{"formula": "InGaZnO4 in the amorphous state", "case": "Ga atom (with a share of the trapped electrons; neighbours O at 1.93, 1.94 and 2.05 Å; nearest metal Zn at 2.70 Å; 1.95 Å from the defect) at an O vacancy holding one H (charge -1; as H on metal; the missing O was bonded to 1 In, 2 Ga and 1 Zn; nearest metals Ga at 2.0 Å, Zn at 2.0 Å, Ga at 2.2 Å, In at 2.4 Å and Zn at 3.3 Å)", "xc": "r2SCAN meta-GGA", "remark": "not checked against measurements; a learned potential made the glass; it may ionize in a larger cell; metals trap two of the electrons, and in HSE06 such forms are almost never as stable as charge +1; without the cell's charged background, about 0.2 eV higher per unit of positive charge; with the core hole its sign may differ", "initial-state Ga 1s binding-energy shift (relative to its element's mean in the defect-free film) [eV]": 0.13, "initial-state Ga 1s binding-energy shift (relative to the same atom without the defect) [eV]": -0.51}